First-principles data

Y₄AsP₂ (P2₁/m, monoclinic), neutral P antisite on the As site, 28-atom cell, μi = μi(pure element)
functional: HSE06
remark: doubtful: it includes the strain energy of another functional's geometry
defect formation energy: 0.13 eV

TiMoCu (P4/nmm), (100) surface, 7.8 Å film
functional: LDA
DOS near EF (about ±0.2 eV): 0.984 states/eV per atom

Cd2STe (I-42d)
functional: r2SCAN
polycrystalline shear modulus in the Voigt-Reuss-Hill approximation: 15.59 GPa
Young's modulus (Voigt–Reuss–Hill average): 42.32 GPa
elastic stiffness constant C11: 61.30 GPa
elastic stiffness constant C12: 43.18 GPa
elastic stiffness constant C13: 43.73 GPa
elastic stiffness constant C33: 61.44 GPa

K₂PdNiH₆ (P-3m1, trigonal), (11-20) surface, film thickness 5.6 Å
functional: GAM
electron affinity (EA): 1.79 eV

MgSnGeO₃ (Cm, monoclinic)
functional: SCAN
remark: doubtful: it includes the strain energy of another functional's geometry
E_f: -1.73 eV per atom

CoPt (R3m), (11-20) surface, 4.0 Å film
functional: PBEsol
E_vac − EF: 5.03 eV

CaAu₂Si₂ (I4/mmm, tetragonal), (100) surface, film thickness 10.8 Å
functional: r2SCAN
avg. NN distance rNN: 2.572 Å
z_max − z_min of the slab's atomic positions: 8.943 Å
shortest interatomic distance: 2.290 Å

BaMnAs2O8 (C2/m), (100) surface, 12.1 Å film
functional: HISS
remark: not the ground state
calculated energy band gap: 2.81 eV